{"compound": "FrCdCl3", "space_group": "Pm-3m", "method": "r2SCAN+rVV10", "splitting of the top two valence bands [eV]": 0.00}
{"compound": "KNa2Mg2H7", "space_group": "I4/mmm", "method": "r2SCAN+rVV10", "splitting of the top two valence bands [eV]": 0.00}
{"compound": "Ca3Al2TiSi3O13F2", "space_group": "P-1", "method": "r2SCAN", "splitting of the top two valence bands [eV]": 0.01}
{"compound": "LiBi3S5", "space_group": "C2/m", "method": "r2SCAN", "splitting of the top two valence bands [eV]": 0.04}
{"compound": "Ca2ScTaO6", "space_group": "P21/m", "method": "r2SCAN", "splitting of the top two valence bands [eV]": 0.10}
{"compound": "Rb6SrCl8", "space_group": "Fm-3m", "method": "r2SCAN+rVV10", "splitting of the top two valence bands [eV]": 0.00}
{"compound": "C12H25NO13", "space_group": "P1", "method": "r2SCAN+rVV10", "splitting of the top two valence bands [eV]": 0.24}
{"compound": "C14H16N2S", "space_group": "P-1", "method": "r2SCAN+rVV10", "splitting of the top two valence bands [eV]": 0.15}
{"compound": "Ta(NH3)3F5", "space_group": "P21/c", "method": "r2SCAN+rVV10", "splitting of the top two valence bands [eV]": 0.00}
{"compound": "Na2ZnB6O11", "space_group": "C2/c", "method": "r2SCAN", "splitting of the top two valence bands [eV]": 0.00}
{"compound": "RbDy(SO4)2 (rubidium dysprosium double sulfate)", "space_group": "Pnna", "method": "r2SCAN", "splitting of the top two valence bands [eV]": 0.00}
{"compound": "AgScSnS4", "space_group": "Imma", "method": "r2SCAN", "splitting of the top two valence bands [eV]": 0.00}
{"compound": "SrPbSn2Se4", "space_group": "P2/m", "method": "r2SCAN+rVV10", "splitting of the top two valence bands [eV]": 1.60}
{"compound": "BaCa3Si10O6N12", "space_group": "P1", "method": "r2SCAN", "splitting of the top two valence bands [eV]": 0.37}
{"compound": "Ca2PBr", "space_group": "R-3m", "method": "r2SCAN+rVV10", "splitting of the top two valence bands [eV]": 0.00}
{"compound": "hexagonal lithium aluminum hydroxide chloride", "method": "r2SCAN+rVV10", "splitting of the top two valence bands [eV]": 0.00}
{"compound": "LaTaON2 (lanthanum tantalum oxynitride)", "space_group": "P21/c", "method": "r2SCAN", "splitting of the top two valence bands [eV]": 0.00}
{"compound": "Mg2Zn2As3", "space_group": "C2/m", "method": "r2SCAN", "splitting of the top two valence bands [eV]": 0.25}
{"compound": "Ca5ZnO6", "space_group": "C2/m", "method": "r2SCAN", "splitting of the top two valence bands [eV]": 0.00}
{"compound": "C13H10ClN3O3", "space_group": "P-1", "method": "r2SCAN+rVV10", "splitting of the top two valence bands [eV]": 0.03}
{"compound": "Li6Ho(BO3)3", "space_group": "P21/c", "method": "r2SCAN", "splitting of the top two valence bands [eV]": 0.04}
{"compound": "LaInOSe2", "space_group": "Aem2", "method": "r2SCAN", "splitting of the top two valence bands [eV]": 0.00}
{"compound": "Ba9La3Mg5Nb7O36", "space_group": "Pmm2", "method": "r2SCAN", "splitting of the top two valence bands [eV]": 0.00}
{"compound": "BaBiCuSe3", "space_group": "P21/m", "method": "r2SCAN+rVV10", "splitting of the top two valence bands [eV]": 0.17}
{"compound": "Cs2RbIrBr6", "space_group": "Fm-3m", "method": "r2SCAN+rVV10", "splitting of the top two valence bands [eV]": 0.00}
{"compound": "Li5AgSe3", "space_group": "C2/c", "method": "r2SCAN", "splitting of the top two valence bands [eV]": 0.01}
{"compound": "Cs2Sr(SeO3)2", "space_group": "R-3m", "method": "r2SCAN", "splitting of the top two valence bands [eV]": 0.07}
{"compound": "Na4CP2O7·2H2O", "space_group": "P-4", "method": "r2SCAN+rVV10", "splitting of the top two valence bands [eV]": 0.00}
{"compound": "CaBi4Si3O13", "space_group": "P63", "method": "r2SCAN", "splitting of the top two valence bands [eV]": 0.00}
{"compound": "Sr3H5At", "space_group": "Cmcm", "method": "r2SCAN", "splitting of the top two valence bands [eV]": 0.36}
{"compound": "KAgCeBr6", "space_group": "P-31c", "method": "r2SCAN+rVV10", "splitting of the top two valence bands [eV]": 0.00}
{"compound": "RbBrCl3", "space_group": "P1", "method": "r2SCAN+rVV10", "splitting of the top two valence bands [eV]": 0.06}